When Cs2EuF6 [P-3m1, no. 164] is calculated with r2SCAN, the m(Eu) is 5.41 μ_B.
We ran r2SCAN on Ta4FePt [P4/mcc, no. 124] and found that its electronic density of states at the Fermi level N(EF) is 0.82 per eV per atom.
When Pt2AuGa [P4/mmm, no. 123] is calculated with r2SCAN, the electronic density of states at the Fermi level N(EF) is 0.23 per eV per atom.
When La2Ni3Cu [Fmmm, no. 69] is calculated with r2SCAN, the second-order elastic constant C11 is 102 GPa, the second-order elastic constant C12 is 62.7 GPa, the second-order elastic constant C13 is 62.5 GPa, the second-order elastic constant C22 is 130 GPa, the second-order elastic constant C23 is 92.1 GPa and the second-order elastic constant C33 is 131 GPa.